With WC, we obtain for Sc3InN4 [I4/mmm] (at 1.5 GPa) a calculated band gap of 0.54 eV.